PBE gives cubic lithium magnesium arsenide LiMgAs (space group #216) a static dielectric constant of 12.9.

PBEsol+D3(BJ) gives cubic Li-Ag-Cd compound Li₂AgCd (space group #216) (remark: without LO-TO splitting) a highest zone-center phonon frequency of 379 cm-1.

WC gives tetragonal barium strontium tungsten oxide BaSrW₂O₈ (space group #82) a hole mass (harmonic mean over directions) of 2.597 m_e.

PBE predicts that orthorhombic cesium nickel antimonide Cs₂NiSb₂ (space group #63) has a lattice constant a of 7.843 Å, a lattice constant b of 14.83 Å and a lattice constant c of 6.661 Å.

LDA gives an atomically thin sheet of ordered In₀.₅Ga₀.₅Te a mean in-plane Young's modulus of the sheet of 50.34 N/m.

r²SCAN predicts that hcp titanium has a density of states within about 0.2 eV of the Fermi level of 0.900 states/eV per atom and a mean Fermi velocity of 3.167 10⁵ m/s.

MACE-MPA-0 (machine-learned potential) gives tetragonal Pd-Co-Ni compound PdCoNi₆ (space group #123) a lowest optical phonon at the zone centre (negative if imaginary) of 127.9 cm⁻¹.

PBE+D3(BJ) gives rhombohedral bismuth antimonide (space group #160) (+4.5% equibiaxial strain in (11-20)) a lowest optical phonon at the zone centre (negative if imaginary) of 87.37 cm⁻¹.

PW91 gives tetragonal barium calcium titanium oxide BaCaTi₂O₆ (space group #99) (in the unit cell of BaSrTi₂O₆) a computed band gap of 1.88 eV.

PBEsol predicts that TaMo3 (space group Pm-3n) has a density of states within about 0.2 eV of the Fermi level of 0.772 states/eV per atom.

r²SCAN gives monoclinic strontium rhodium tantalum oxide Sr₄RhTaO₈ (space group #12) (remark: doubtful: it includes the strain energy of another functional's geometry) a formation energy of -2.83 eV/atom.

HSE06@PBE predicts that orthorhombic ordered Ge₀.₅Sn₀.₅O₂ (space group #65) ([010] axis strained uniaxially by -3%) has a computed smallest direct gap of 2.923 eV.

SevenNet-0 (machine-learned potential) predicts that full-Heusler MnNi₂Ge (remark: without LO-TO splitting) has a highest zone-center phonon frequency of 214 cm-1.

PBE predicts that trigonal ordered InAs₀.₅Sb₀.₅ (space group #156) (+3% equibiaxial strain in (0001)) has a volume of 34.5 Å³/atom.

HSE06 gives Ga4TeSe3 (space group P-3m1) (P-3m1 order with 0% unlike pairs) a computed smallest direct gap of 1.482 eV.

PBEsol predicts that Sc6GaC2Bi (space group P4/mmm) (+2% uniaxial strain along [001]) has a density of states within about 0.2 eV of the Fermi level of 0.513 states/eV per atom, an energy relative to the unstrained cell of 4.665 meV/atom and a uniaxial stress, positive in tension of 4.155 GPa.